Computed values

crystal  space group  system  method  remark  result
LiCaN  Pnma  holes  HSE06+SOC  -  thermoelectric power (TEP) at 900 K with doping of 1e+18 per cubic centimetre 866 μV K⁻¹; thermoelectric power (TEP) at 900 K with doping of 1e+19 per cubic centimetre 668 μV K⁻¹; thermoelectric power (TEP) at 900 K with doping of 1e+20 per cubic centimetre 470 μV K⁻¹; thermoelectric power (TEP) at 900 K with doping of 1e+21 per cubic centimetre 276 μV K⁻¹
La(111) on KBr(001) (rock salt structure)  -  -  r2SCAN+rVV10  -  interfacial distance 3.50 angstrom
indium antimonide (In8Sb)  I4/mmm  -  r2SCAN  -  energy above the ground-state hull 95 meV atom⁻¹
Sc3Ir7B2  Cmmm  -  r2SCAN  -  B quadrupolar asymmetry parameter η_Q 0.20
calcium stannate (CaSnO3)  R-3  native calcium interstitial (Ca_i), defect formation energy minimized over growth conditions  r2SCAN with HSE06 band edges  -  formation energy for E_F in the middle of the band gap 0.94 eV
YSb3S6  P21/m  free holes  HSE06+SOC  -  thermoelectric power (TEP) at 300 K with doping of 1e+21 per cubic centimetre 12 μV K⁻¹
barium iridium tin germanide (BaIrSnGe2)  I4mm  -  r2SCAN  -  Ir NQCC (absolute value) 30.3 MHz; highest pure quadrupole resonance frequency of iridium 15.2 MHz
manganese platinum selenide (MnPt5Se)  P4/mmm  -  r2SCAN+SOC  -  μ_orb of Mn (spins ∥ c) 0.021 Bohr magnetons; Mn orbital magnetic moment (spin quantization axis along [110]) 0.024 Bohr magnetons
fresnoite (Ba2TiSi2O8)  -  aluminum-for-titanium substitution (AlTi)  r2SCAN with HSE06 band edges  -  number of unpaired electrons in the +1 charge state 0.00
ScHf2Pt3 intermetallic  Pmmn  -  r2SCAN  -  V_zz(Hf) -3.04 ×10²¹ V/m²; Hf quadrupolar asymmetry parameter η_Q 0.40
V3IrPt2  P4/mmm  193Ir Mössbauer spectrum  r2SCAN  -  quadrupole splitting ΔE_Q of Ir 1.10 mm/s; V_zz(Ir) 7.16 ×10²¹ V/m²; Ir quadrupolar asymmetry parameter η_Q 0.00
LaCo2Zn5 intermetallic  Immm  -  r2SCAN  -  Θ_CW 41 K; lowest magnon velocity 49 km/s
BaMg5Sb4  P-3m1  holes  HSE06+SOC  -  thermoelectric power (TEP) at 900 K with doping of 1e+18 per cubic centimetre 37 μV K⁻¹
Y4C2P  Cmcm  -  r2SCAN  -  energy above the ground-state hull 0.0 meV atom⁻¹; cohesive energy of the solid 5.86 eV atom⁻¹; density of states at the Fermi level 0.12 per eV per atom; band-structure Sommerfeld coefficient γ_band 1.96 mJ/(mol K²)
nickel palladium fluoride (NiPd2F9)  P321  -  r2SCAN+U shifted to the HSE06 gap  -  index of refraction at 589 nm 1.50
CoTi/a-SiO2  -  -  r2SCAN  a learned potential made the glass  work of separation with slabs frozen at the interface geometry 1.864 J/m^2
Pt3Sn(111) on B-ended VB2(0001) (aluminium diboride structure)  -  -  r2SCAN+rVV10  the work of adhesion missed its lab check  equilibrium contact angle 0 °
Y2ZrCo2  P4/mbm  -  r2SCAN  -  Θ_CW 207 K
Ni2Pt6Ga intermetallic  C2/m  -  r2SCAN+SOC  -  local orbital moment on Ni with [0.17 0 1] as the spin quantisation axis 0.025 Bohr magnetons; local orbital moment on Ni with [1 0 0.09] as the spin quantisation axis 0.021 Bohr magnetons
1T-PtS2  P-3m1  Br on S's site  HSE06  -  transition level ε(0/+) measured from the VBM 0.73 eV; transition level ε(0/+) measured down from the CBM 0.50 eV
bismuth iron oxide (BiFeO)  P2/c  -  r2SCAN+rVV10  -  avg. Bader vol. (Bi) 30.6 Å³; avg. Bader vol. (Fe) 11.0 Å³; avg. Bader vol. (O) 12.6 Å³
NbRuRhAu intermetallic  Pmmm  gold-197 Mössbauer spectra  r2SCAN  -  quadrupole splitting ΔE_Q of Au 0.36 mm/s; V_zz(Au) 3.20 ×10²¹ V/m²; Au quadrupolar asymmetry parameter η_Q 0.66
cesium lithium neptunium chloride (Cs2LiNpCl6)  Fm-3m  -  r2SCAN+rVV10  -  site-projected magnetic moment of Np 3.67 Bohr magnetons
manganese platinum germanide (MnPt6Ge)  P4/mmm  -  r2SCAN+SOC  -  orbital magnetic moment of manganese with spins along the a axis 0.028 Bohr magnetons; μ_orb of Mn (spins ∥ c) 0.029 Bohr magnetons